First-principles data

formula	case	method	remark	lasting energy change (of the relaxed slab and whatever left it, at rest, over the untouched slab and the free projectile) [eV]
Si(100)-2×1 fully covered by Br-Si-Si-Br dimers	one impact of a neutral 75 eV Ar atom, 0° incidence (along the normal), aimed 0.1 Å from the top Si atom, passing an Br 2.1 Å above the top at 0.77 Å and an Si at the top at 0.10 Å, slab temperature 0 K	PBEsol on r²SCAN geometries	not checked against measurements; not converged with the k-mesh; a longer run might end differently; one trajectory, not a mean	13.41